DFT results

Compound; Space group; Functional; Remark; Result
NiV3O8; C2, monoclinic; r²SCAN+U; -; "stiffness matrix element C44 19.2 GPa; stiffness matrix element C55 19.5 GPa; stiffness matrix element C66 3.3 GPa; stiffness matrix element C15 -4.8 GPa; stiffness matrix element C25 -1.8 GPa; stiffness matrix element C35 2.4 GPa"
BaPd2Sn5; Immm, orthorhombic; DFT-r2SCAN; elastically unstable; "stiffness matrix element C11 78.7 GPa; stiffness matrix element C12 52.3 GPa; stiffness matrix element C13 41.9 GPa; stiffness matrix element C22 94.9 GPa; stiffness matrix element C23 51.6 GPa; stiffness matrix element C33 54.5 GPa"
Ni5O8; Imm2, orthorhombic; r²SCAN+U; -; calculated VBM–CBM gap 0.19 eV
FrPaB2O6; Pmn21; DFT-r2SCAN; -; formation enthalpy -2.99 eV/atom
Sr3AsP; P21/c; r²SCAN+rVV10; -; "EFG tensor eigenvalue V_zz for As -2.60 ×10²¹ V/m²; asymmetry parameter of the electric field gradient at As 0.53; As NQCC (absolute value) 19.6 MHz; maximum arsenic nuclear quadrupole resonance (NQR) frequency 10.2 MHz; EFG tensor eigenvalue V_zz for P 2.34 ×10²¹ V/m²; asymmetry parameter of the electric field gradient at P 0.63"
EuGeBr4; C2, monoclinic; r²SCAN+rVV10; -; "electron effective mass along b 0.33 m_0; conduction-band effective mass at 20° from the a axis 1.1 m_0; electron mass 20° off the ab-plane normal 2.9 m_0"
Ni7AlAs2Te2; I4/mmm, tetragonal; DFT-r2SCAN; -; "Ni 3d PDOS at E_F (states/eV/Ni atom) 0.28; Al 3p PDOS at E_F (states/eV/Al atom) 0.11; As 4s PDOS at E_F (states/eV/As atom) 0.013; As 4p PDOS at E_F (states/eV/As atom) 0.24; Te 5s PDOS at E_F (states/eV/Te atom) 0.031; Te 5p PDOS at E_F (states/eV/Te atom) 0.46"
Mg4MnSe5; C2/m, monoclinic; DFT-HSE06; -; calculated VBM–CBM gap 2.41 eV
Mn2Te2S; R-3m, rhombohedral; r²SCAN+rVV10; -; "net magnetization 0.81 T; spin polarisation at the Fermi level 87 %"
Zr2PdPtCu2In2; P-4m2; DFT-r2SCAN; -; bulk modulus K 147 GPa
CmBN2; R-3c; DFT-r2SCAN; -; "⟨q_Bader⟩(Cm) 1.92 e; average Bader charge of B 2.24 e; average Bader charge of N -2.08 e"
La5PdBi2; Pnma, orthorhombic; r²SCAN+rVV10; -; density of states at the Fermi level 0.84 per eV per atom
Sr2ZnBiSb; Cmc21, orthorhombic; r²SCAN+rVV10; -; "E_hull 21 meV/atom; cohesive energy E_c 3.10 eV/atom; volumetric mass density 5.87 g/cc; spin-orbit-corrected formation energy per atom -0.908 eV/atom"
Ag3RhF7; Cm, monoclinic; DFT-r2SCAN; -; "net magnetization 0.076 T; spin polarisation at the Fermi level -97 %"
ZrNi5Zn7; Imm2, orthorhombic; DFT-r2SCAN; -; "average Bader charge of Zr 1.62 e; average Bader charge of Ni -0.40 e; average Bader charge of Zn 0.06 e"
SrMgSbBr; R-3m, rhombohedral; r²SCAN+rVV10; -; energy separation between the two highest valence bands 0.00 eV